Computed values

At the DFT (PBEsol) level, orthorhombic Ta₂W (100) (space group Fmmm, no. 69) (8.1 Å film) shows a work function of 3.96 eV.

At the r2SCAN meta-GGA level, orthorhombic LaBi₂ (110) (space group Cmce, no. 64) (4.6 Å film) (remark: doubtful: it includes the strain energy of another functional's geometry) shows an E_surf of 0.39 J/m^2.

At the DFT (PBE) level, monoclinic In₆Ga₂P₆AsSb (space group Cm, no. 8) shows a mean bond length at the In site for 4-fold coordination of 2.615 Å and a mean bond length at the Ga site for 4-fold coordination of 2.489 Å.

At the GW (G0W0@PBE) level, monoclinic YTaO₄ (space group P2₁, no. 4) shows a calculated bandgap energy of 4.60 eV. Experimentally, YTaO4 (phase not stated) has an optical gap of 5.0 eV (luminescence excitation spectrum).

At the MACE-MPA-0 (machine-learned potential) level, trigonal In₃PbAl₈ (space group P-3m1, no. 164) (remark: doubtful: it relaxed to a cell whose proportions differ from the given one's by over 8%) shows a Voigt–Reuss–Hill shear modulus of 9.91 GPa, a Hill Young's modulus E_H of 27.91 GPa, an elastic modulus C11 of 59.52 GPa, an elastic modulus C12 of 40.53 GPa, an elastic modulus C13 of 47.70 GPa and an elastic modulus C33 of 70.69 GPa.

According to optB86b-vdW, monoclinic FePdSi₂ (001) (space group P2₁, no. 4) (4.7 Å film) (remark: doubtful) has a CBM depth below vacuum of 4.77 eV.

At the DFT (PBEsol) level, a slab cut parallel to the (110) plane of PtAl (about 13 Å thick, with Ge for the outermost Al) shows a near-Fermi-level density of states (DOS, window half-width ≈ 0.2 eV) of 0.385 states/eV per atom.

At the PBE+D3(BJ) level, sphalerite-type CdTe (110) (11.4 Å film) (remark: doubtful: it includes the strain energy of another functional's geometry) shows an E_surf of 0.38 J/m^2.

At the DFT (PBE) level, cubic HfCoSi (space group F-43m, no. 216) shows a magnetic moment per atom of 0.28 μB/atom.

According to r²SCAN+rVV10, Sc substituting for Hf in Ba2HfZrO6 (space group P4/mmm) (1 in 4) (remark: doubtful: the moment doesn't fit the electron count, so bands are partly filled on this k-mesh) has a net spin magnetic moment per cell of 0.594 μB and a highest spin magnetic moment among all atomic sites of 0.057 μB.

At the MACE-MPA-0 (machine-learned potential) level, a neutral O interstitial in MgZnO2 (space group R3m) (28-atom cell, from the pure elements) shows a ΔE_f of 1.17 eV.

At the MS2 level, a Ga_Si center (site 3 of 4) in 8H-SiC (12.5% Ga) shows a calculated widest band gap in the vicinity of the Fermi level of 0.686 eV and a calculated E_LUMO − E_HOMO of 0.000 eV. Experimentally, undoped SiC (8H, P63mc) has a band gap of 2.86 eV (indirect, exciton gap).

At the DFT (PBEsol) level, hexagonal MnBi (11-20) (space group P6₃/mmc, no. 194) (6.3 Å film) shows a magnetic moment per atom of 1.81 μB/atom.

According to DFT (PBEsol), rhombohedral ordered AlAs₀.₅Sb₀.₅ (11-20) (space group R3m, no. 160) (6.2 Å film) (remark: doubtful) has a work function of 5.08 eV.

At the PET-MAD-S 1.6 (machine-learned potential) level, rhombohedral HfNb₂VC₄ (11-20) (space group R3m, no. 160) (6.3 Å film) shows an E_surf of 3.37 J/m^2.

At the revPBE level, the (100) surface of LiFeAs (space group P4/nmm) (7.6 Å film) (remark: doubtful: it includes the strain energy of another functional's geometry) shows an E_surf of 0.98 J/m^2.

According to PBE+D3, a neutral Li interstitial in tetragonal GeS2 (space group I-42d) (30-atom cell, Ge-rich) (remark: doubtful: it includes the strain energy of another functional's geometry) has a ΔE_f of -0.82 eV.

According to DFT (PBE), orthorhombic SnS (010) (space group Pnma, no. 62) (8.0 Å film) has an ionisation energy of 5.03 eV. As measured, SnS (Pnma) has an ionisation energy of 4.71 eV (single crystal, 300 K, XPS).

According to r²SCAN+rVV10, a 2D sheet of rhombohedral GeSb₂SeTe₃ (space group R3m, no. 160) (1 layer) (remark: doubtful) has an ionisation energy of 6.00 eV.

At the DFT-LDA level, tetragonal Ta₂Si (101) (space group I4/mcm, no. 140) (9.8 Å film) shows a calculated bandgap energy of 0.00 eV. When bulk Ta2Si (I4/mcm) is measured, the band gap is 0 eV (metallic, no gap).

According to r2SCAN meta-GGA, Si2Ge3C7 (space group Cm) has a near-Fermi-level density of states (DOS, window half-width ≈ 0.4 eV) of 0.110 states/eV per atom.

According to PBE+D3, monoclinic In₂Ga₄AsN₅ (space group Cm, no. 8) has an enthalpy of formation of -0.19 eV per atom.

At the AM05 level, orthorhombic CaBi₂ (001) (space group Cmcm, no. 63) (4.5 Å film) shows a calculated bandgap energy of 0.00 eV. As measured, bulk CaBi2 (Cmcm) has a band gap of 0 eV (a metal, no gap).

According to DFT (PBE), rhombohedral PdAu (space group R-3m, no. 166) has a near-Fermi-level density of states (DOS, window half-width ≈ 0.4 eV) of 0.681 states/eV per atom.